Computed values

| compound | system | method | remark | result |
|---|---|---|---|---|
| (-111) surface of HfF4 | ligand transfer F* + SiCl2(CH3)2 → Cl* + SiFCl(CH3)2, which hands Cl to a top Hf atom (originally bonded to 6 F), in-plane supercell area: 1.78 nm2 | rev-vdW-DF2//r2SCAN+rVV10 | r2SCAN+rVV10 missed its lab check on barriers | activation energy from the adsorbed state 0.51 eV; relative energy of the transition state, with the separated reactants as zero 0.12 eV; reverse activation barrier relative to the adsorbed products 0.38 eV |
| OH-terminated amorphous SiO2 (4.1 OH/nm²) | reaction O-H* + O-GeF3* → (O)2GeF2* + HF (later ligand exchange; following O-H* + GeF4 → O-GeF3* + HF; the grafted Ge is bonded to one O and one OH of the surface), 1.45 nm² simulation cell | HSE06-D3(BJ)//r2SCAN+rVV10 | r2SCAN+rVV10 missed its lab check on barriers; one patch of a glass that a learned potential made | energy barrier 0.95 eV; Ea,rev (from adsorbed products) 0.57 eV |
| H-terminated Ge(100)-(2×1) (one H per dimer atom) | etch step (*Ge)2(*GeH)Ge• + CH3F(g) → (*Ge)2(*GeH)GeF + CH3(g) (the dangling bond taking F from CH3F), lateral cell size: 1.28 nm² | RPBE//r2SCAN+rVV10 | r2SCAN+rVV10 missed its lab check on barriers; semilocal DFT tends to lower or remove radicals' barriers | activation energy from the adsorbed state 0.82 eV; transition-state energy minus the sum of the isolated reactant energies 0.96 eV; Ea,rev (from adsorbed products) 0.58 eV; overall activation energy (maximum energy rise from any state to any later state, desorption included) 0.96 eV |
| La2Si2O7 (amorphous) | reaction La-O + NH3 → La-NH2 + H-O of one molecule with one La-O bond, attack at the La of one LaO8 unit, on a typical 2.43 Å bond whose leaving O is linked to 1 Si and 2 La at 108° and 157° to it | rev-vdW-DF2 on r2SCAN+rVV10 geometries | barely checked against measurements; a learned potential made the glass; other bonds change too; probably about 0.2 eV too low, to judge by coupled cluster on molecules; the search is unsure in glasses with a metal; a higher saddle may lie on the way | Ea (from the molecule's lowest state next to the bond) 0.45 eV |